Simulation summary

TPSS run on TaPdHg2 (P4/mmm), constrained to the ZrPdHg2 lattice (remark: doubtful) finished: mean Fermi velocity = 3.250 10⁵ m/s
SCAN run on Sn4B2TeSe (P-6m2) (remark: doubtful: it includes the strain energy of another functional's geometry) finished: formation energy = 0.41 eV/atom